Q: What does r²SCAN give for tetragonal Ca₅As₃F (I4/mcm, no. 140)?
A: The nearest-neighbour bond length d(Ca–F) is 2.29 Å and the nearest-neighbour bond length d(Ca–As) is 2.85 Å.

Task: estimate the r²SCAN result for monoclinic PtSO₄ (C2/c, no. 15).
Answer: nearest-neighbour bond length d(S–O) 1.48 Å and nearest-neighbour bond length d(Pt–O) 2.02 Å

Q: What does r²SCAN give for tetragonal Ti₄Ru₅Ga (P4/mmm, no. 123)?
A: The nearest-neighbour bond length d(Ti–Ru) is 2.60 Å and the nearest-neighbour bond length d(Ru–Ga) is 2.63 Å.

Q: What does r²SCAN give for hexagonal YRuP (P-62m, no. 189)?
A: The nearest-neighbour bond length d(Ru–P) is 2.47 Å and the nearest-neighbour bond length d(Y–P) is 2.79 Å.

Task: estimate the r²SCAN result for Cs2PdClF3 (Amm2).
Answer: nearest-neighbour bond length d(Pd–F) 1.97 Å, nearest-neighbour bond length d(Pd–Cl) 2.28 Å and nearest-neighbour bond length d(Cs–F) 3.03 Å

Q: What does r²SCAN give for V2CuAl3 (P63/mmc)?
A: The nearest-neighbour bond length d(Cu–Al) is 2.44 Å and the dNN(V–V) is 2.77 Å.

Task: estimate the r2SCAN+rVV10 result for RbBeScTe3 (Cmcm).
Answer: nearest-neighbour bond length d(Be–Te) 2.46 Å, nearest-neighbour bond length d(Sc–Te) 2.91 Å and nearest-neighbour bond length d(Rb–Te) 3.63 Å

Q: What does r2SCAN+U+rVV10 give for monoclinic NaCuCo₂Cl₆ (C2/c, no. 15)?
A: The nearest-neighbour bond length d(Cu–Cl) is 2.23 Å, the nearest-neighbour bond length d(Co–Cl) is 2.27 Å and the nearest-neighbour bond length d(Na–Cl) is 2.70 Å.